| Formula | Symmetry | System | Functional | Remark | Result |
|---|---|---|---|---|---|
| gaseous InH2(OH)⁺ | - | doublet, cation of: dihydrido(hydroxo)indium | ωB97X-D3(BJ) | - | ZPE correction 0.631 eV; lowest normal-mode frequency (harmonic) 226 cm⁻¹; highest harmonic vibrational frequency 3678 cm⁻¹ |
| the aqueous cleavage of the Si-N bond of SiH(NH2)2-NHSiH3 (a cluster model of hydrogen-rich nitride or polysilazane) by F⁻ | - | 3 further explicit waters, etchant at 1 mol/L, associative path | ωB97M-V/SMD//B3LYP-D4 | this method missed its lab check | Gibbs energy ΔG of the post-reactive complex relative to the reactants at infinite separation (25 °C) 3.1 kJ/mol |
| amorphous In-Ga-Zn oxide (In:Ga:Zn = 5:1:6) | - | O atom (bonded to 2 In and 2 Zn; 3.87 Å from the defect) at interstitial H (charge +1; as a hydroxyl; nearest metals Zn at 2.6 Å, In at 2.7 Å, In at 2.7 Å, In at 2.9 Å and Zn at 2.9 Å) | r²SCAN | not checked against measurements; a learned potential made the glass; without the cell's charged background, about 0.2 eV higher per unit of positive charge; with the core hole its sign may differ | O 1s binding energy shift in the initial-state approximation, relative to the O mean in the pristine film 0.10 eV; O 1s binding energy shift in the initial-state approximation, relative to the same atom without the defect 0.08 eV |
| the gas-phase reaction TiF4(PH3) → TiF4 + PH3 | - | - | PBE0-D3(BJ) | not checked against measurements | bond dissociation enthalpy, ΔH_298 21.0 kJ/mol; ΔrS(298 K, 1 bar) 121 J/(mol K) |
| a-In–Ga–Zn–O with cation ratio In:Ga:Zn = 2:1:2 | - | O atom (bonded to 2 In and 2 Zn; 3.43 Å from the defect) at interstitial H (charge -1; as a hydroxyl; nearest metals Zn at 2.5 Å, In at 2.6 Å, Ga at 2.6 Å, Zn at 2.6 Å and Zn at 2.7 Å) | LAK on r²SCAN geometries | such values missed their lab check; a learned potential made the glass; it may ionize in a larger cell; metals trap two of the electrons, and in HSE06 such forms are almost never as stable as charge +1 | ¹⁷O quadrupolar coupling constant C_Q 3.24 MHz |
| α-titanium | P63/mmc, no. 194 | V(Ti) | PBEsol | this method missed its lab check | change in defect formation energy at -1.5% volumetric strain under hydrostatic deformation -81 meV; change in defect formation energy at +1.5% volumetric strain under hydrostatic deformation 72 meV; strain-induced change in formation energy, (001) biaxial strain of -2% -105 meV; strain-induced change in formation energy, (001) biaxial strain of +2% 33 meV; change in defect formation energy at -1% strain under uniaxial stress along [100] -8 meV; change in defect formation energy at +1% strain under uniaxial stress along [100] 13 meV |
| non-crystalline Al2O3 carrying 7.2 OH per nm² of surface | - | N atom (bonded to 2 C) of intact adsorbed 1,2,4-triazole, θ = 0.90 nm⁻² | HSE06 ΔSCF on r²SCAN+rVV10 geometries | one small patch, and a learned potential made the glass; the surface is metastable, as it has a lower form | N 1s binding energy (referenced to the vacuum level of the adsorbate-free surface, calibrated to one measured line) 404.94 eV |
| gallium zinc oxide (amorphous, 5 Ga per 1 Zn) | - | O atom (neighbours Ga at 1.83 Å (which has 4 O), Ga at 1.89 Å (3 O), Ga at 1.94 Å (5 O); 2.97 Å from the defect) at an O vacancy (charge +1; the missing O was bonded to 3 Ga; nearest metals Ga at 1.8 Å, Ga at 1.9 Å, Ga at 2.5 Å, Zn at 3.1 Å and Ga at 3.4 Å) | r²SCAN | a learned potential made the glass; this form is never the stable one in HSE06 | s-orbital spin population in the atom's PAW sphere 0.007 electrons; p spin population ρ_p inside the atom's PAW sphere 0.048 electrons |
| β-trisilicon tetranitride | P63/m, no. 176 | As(N), N site with 3 Si ligands, mean bond length 1.74 Å, net spin moment 1 μB when the charge is -3 and 0 μB when it is -4 | HISS | it has rearranged away from the named sites; one charge is never the lowest (negative U); an unsure charge correction | offset ΔQ of the potential energy curve minima for charge states -3 and -4 4.01 amu^½ Å; maximum atomic displacement between charge states -3 and -4 0.37 angstrom |
| gas-phase dissociative ionization e⁻ + Ni(MeCp)F → NiF + MeCp⁺ + 2 e⁻ | - | - | ωB97M-V//ωB97X-D3(BJ) | not checked against measurements; a ground state's spin is unsure | 0 K thermochemical threshold energy 11.49 eV |
| molecular O2 interstitial defect in a-InGaZnO4 cooled at a rate of 3 K ps⁻¹ | - | site next to a void, relaxing at q = 0 to triplet O2 with no O–metal bonds | HISS | a learned potential made the glass; not checked against measurements, and a related check on crystals missed; one site in one model | (−2/0) level's depth below the conduction band minimum 0.68 eV; (−1/0) level's depth below the conduction band minimum 0.77 eV; (−2/−1) level's depth below the conduction band minimum 0.59 eV |
| gaseous AlMe2(GeH3) | - | - | PBE0-D3(BJ) | - | R(Al-C), central atom-ligand 1.954 angstrom; R(Al-Ge), central atom-ligand 2.476 angstrom; IAO partial charge of the central Al atom 0.96 e; QTAIM atomic charge q(Al) at the central atom 2.19 e |
| gas-phase dissociation TiF2(NMe2) → TiF2 + NMe2 | - | - | B2GP-PLYP-D3(BJ)//ωB97X-D3(BJ) | not checked against measurements | bond dissociation energy D_0 3.72 eV |
| bilayer of WSSe (Se-W-S from the bottom) on MoSSe (Se-Mo-S from the bottom) in AbA BcB stacking | - | stacking order: bottom → top, anions: uppercase, in-plane lattices: strained to match | optB86b-vdW | not checked against measurements | calculated band-gap energy 0.7 eV |
| the gas-phase dissociative electron attachment e⁻ + Co(CO)2(NO)(CNMe) → Co(CO)(NO)(CNMe)⁻ + CO | - | CNMe: methyl isocyanide | B2GP-PLYP-D3(BJ)//ωB97X-D3(BJ) | not checked against measurements; the double hybrid and the other functionals disagree | 0 K thermochemical threshold energy 1.21 eV |
| reaction Ru(CH2CHCHCH2)(PhEt)* + O* → Ru(CH2CHCHCH)(PhEt)* + OH* on Ru(10-11) | - | PhEt: ethylbenzene | optB88-vdW//rev-vdW-DF2 | this method puts whole depositions too far uphill | surface reaction energy ΔE, each adsorbate in its own cell 0.54 eV |